Simulation summary

We ran DFT-PBE on MgCd5O6 (Cm) and found that its energy of formation is -1.27 eV per atom.
We ran PET-OMat-S (machine-learned potential) on Hf2Zr3In (P-6m2) and found that its energy of formation is -0.07 eV per atom.
When ordered Mg0.5Cd0.25Zn0.25O (P4mm) is calculated with PBE+D2, the energy of formation is -1.93 eV per atom.
When CuSnTeSe (R3m) is calculated with PBE+D3(BJ) (remark: doubtful: it includes the strain energy of another functional's geometry), the energy of formation is -0.18 eV per atom.